Computed values

Sc2FePt (space group Fm-3m), neutral iron vacancy (V_Fe), supercell of 32 atoms; HSE12s; D(E) averaged from about 0.4 eV below to about 0.4 eV above EF: 0.405 states/eV per atom; spin polarisation of the electronic states near the Fermi level: 16.15 %; largest local magnetic moment (spin contribution): 2.860 μB